{"compound": "ZnCd4Se5", "space_group": "Imm2", "method": "Stillinger-Weber (force field)", "bulk modulus [GPa]": 56}
{"compound": "VCo2Pb", "space_group": "Fm-3m", "method": "PET-OMat-S (machine-learned potential)", "bulk modulus [GPa]": 143}